Calculated properties

formula; case; functional; remark; result
bilayer of GaSe-type Ga2SSe (Se-Ga-Ga-S from the bottom) on ZrS2 in AbC BaaB stacking; bottom-up stacking notation, uppercase anions, strained into a commensurate 1×1 cell; LDA; not checked against measurements; "energy relative to AbC AccA stacking 25.37 meV per unit cell; distance from the top atomic plane of the lower layer to the bottom atomic plane of the upper layer 3.040 Å; electrostatic potential jump from the vacuum below to the vacuum above -195.5 mV; in-plane rigid-layer mode frequency 10.7 cm⁻¹; interlayer breathing frequency ωLB in the rigid-layer model 32.5 cm⁻¹"
an antiparallel bilayer of GaSe-type AlS on HfS2 midway between AbC AccA and AbC BaaB stacking; sites lettered from the bottom, anions in capitals, strained to a common lattice; optB86b-vdW; not checked against measurements; "energy relative to AbC AccA stacking 17.84 meV per unit cell; distance from the top atomic plane of the lower layer to the bottom atomic plane of the upper layer 3.184 Å; electrostatic potential jump from the vacuum below to the vacuum above 54.3 mV"